{"compound": "La2Zr2GeO9", "space_group": "C2/m", "system": "S substituting for O (site 7 of 7), 1 in 18", "method": "DFT-r2SCAN", "substitution energy [eV]": 3.13}
{"compound": "AgHg2InTe4", "space_group": "No. 121", "system": "substitutional bismuth impurity at the tellurium site (BiTe), 1 out of 16", "method": "r2SCAN+D3(BJ)", "remark": "doubtful: it includes the strain energy of another functional's geometry", "substitution energy [eV]": 1.25}
{"compound": "AcBiCd2O6", "space_group": "No. 146", "system": "substitutional silver impurity at the cadmium site (AgCd) (site 2 of 2), 1 out of 6", "method": "PET-OMat-S+D3(BJ) (machine-learned potential)", "substitution energy [eV]": 2.65}
{"compound": "InPt6W", "space_group": "No. 123", "system": "substitutional cadmium impurity at the indium site (CdIn), 1 out of 4", "method": "r2SCAN+SOC", "remark": "doubtful: it includes the strain energy of another functional's geometry", "substitution energy [eV]": 0.16}
{"compound": "Al2As4BGa", "space_group": "No. 160", "system": "substitutional silicon impurity at the gallium site (SiGa), 1 out of 4", "method": "optB88-vdW", "remark": "doubtful: it includes the strain energy of another functional's geometry", "substitution energy [eV]": 1.39}
{"compound": "Si4CGe3", "space_group": "I-42m", "system": "P substituting for C, 1 in 8", "method": "DFT-r2SCAN", "remark": "doubtful", "substitution energy [eV]": -0.41}
{"compound": "orthorhombic perovskite scandium aluminate", "system": "substitutional sulfur impurity at the oxygen site (SO) (site 2 of 2), 1 out of 24", "method": "MACE-MPA-0 (machine-learned potential)", "substitution energy [eV]": 5.25}
{"compound": "CuGaPt2Sr", "space_group": "No. 119", "system": "substitutional cadmium impurity at the copper site (CdCu), 1 out of 5", "method": "rev-vdW-DF2", "remark": "doubtful: it includes the strain energy of another functional's geometry", "substitution energy [eV]": -0.16}
{"compound": "AuPd2Zn", "space_group": "No. 123", "system": "substitutional mercury impurity at the gold site (HgAu), 1 out of 8", "method": "SG4", "substitution energy [eV]": -0.37}
{"compound": "MnNaO4Rb2", "space_group": "No. 11", "system": "substitutional sulfur impurity at the oxygen site (SO) (site 1 of 3), 1 out of 16", "method": "DFT-r2SCAN", "substitution energy [eV]": 1.97}
{"compound": "CoCu2O5Si", "space_group": "No. 12", "system": "substitutional chromium impurity at the cobalt site (CrCo), 1 out of 4", "method": "DFT-PBEsol", "substitution energy [eV]": -2.22}
{"compound": "Cu8Pt3", "space_group": "No. 12", "system": "substitutional cobalt impurity at the platinum site (CoPt) (next to 11 Cu and 1 Pt), 1 out of 9", "method": "r2SCAN+rVV10", "remark": "doubtful: it includes the strain energy of another functional's geometry", "substitution energy [eV]": 0.91}
{"compound": "C6GeSi5Sn2", "space_group": "No. 160", "system": "substitutional nitrogen impurity at the carbon site (NC) (site 4 of 6), 1 out of 18", "method": "vdW-DF-cx", "remark": "doubtful: it includes the strain energy of another functional's geometry", "substitution energy [eV]": -0.03}
{"compound": "PtPd6Au", "space_group": "P4/mmm", "system": "Ni substituting for Pt, 1 in 4", "method": "r2SCAN+rVV10", "substitution energy [eV]": -0.08}
{"compound": "HgS4Te2Zn5", "space_group": "No. 146", "system": "substitutional phosphorus impurity at the sulfur site (PS) (site 1 of 2), 1 out of 8", "method": "DFT-r2SCAN", "substitution energy [eV]": 1.97}
{"compound": "Ca2Pd4SnGe3", "space_group": "C222", "system": "Al substituting for Ge (4-fold site), 1 in 9", "method": "DFT-PBEsol", "substitution energy [eV]": -0.47}
{"compound": "SrCu2O3", "space_group": "Cmmm", "system": "F substituting for O (3-fold site), 1 in 18", "method": "SCAN+rVV10", "remark": "doubtful: it includes the strain energy of another functional's geometry", "substitution energy [eV]": -0.99}
{"compound": "BiInS", "system": "substitutional selenium impurity at the sulfur site (SeS) in a sheet, 1 out of 12", "method": "r2SCAN+D3(BJ)+SOC", "remark": "doubtful: it includes the strain energy of another functional's geometry", "substitution energy [eV]": 0.16}
{"compound": "ruthenium(IV) oxide", "space_group": "No. 205", "system": "substitutional copper impurity at the ruthenium site (CuRu), 1 out of 8", "method": "DFT-PBEsol", "substitution energy [eV]": 1.82}
{"compound": "AsRuSe", "space_group": "No. 4", "system": "substitutional carbon impurity at the arsenic site (CAs) (site 1 of 2), 1 out of 12", "method": "DFT-r2SCAN", "substitution energy [eV]": 3.85}
{"compound": "GeMgSr", "space_group": "No. 62", "system": "substitutional bismuth impurity at the germanium site (BiGe), 1 out of 8", "method": "MACE-MPA-0 (machine-learned potential)", "substitution energy [eV]": -0.16}
{"compound": "GeOSc", "space_group": "No. 129", "system": "substitutional selenium impurity at the oxygen site (SeO), 1 out of 8", "method": "DFT (LDA)", "remark": "doubtful: it includes the strain energy of another functional's geometry", "substitution energy [eV]": 7.01}
{"compound": "Zn4SeTe3", "space_group": "P-43m", "system": "As substituting for Se, 1 in 4", "method": "DFT-PBEsol", "remark": "doubtful", "substitution energy [eV]": 1.50}
{"compound": "AlAs4In3", "space_group": "No. 6", "system": "substitutional zinc impurity at the aluminum site (ZnAl) (site 1 of 2), 1 out of 4", "method": "DFT (LDA)", "remark": "doubtful: it includes the strain energy of another functional's geometry", "substitution energy [eV]": 1.00}